{"compound": "Mg2La3In4", "space_group": "C2/m", "method": "DFT-PBEsol", "bulk modulus B [GPa]": 49}
{"compound": "Mn2Zn5Ga", "space_group": "Pbam", "system": "neutral Zn vacancy (site 3 of 3), 32-atom cell", "method": "DFT-HSE06", "near-Fermi-level density of states (DOS, window half-width ≈ 0.4 eV) [states/eV per atom]": 0.328, "spin polarisation of the electronic states near the Fermi level [%]": -34.71, "total magnetization of the cell [μ_B]": 28.49, "maximum site-projected spin moment [μ_B]": 4.030}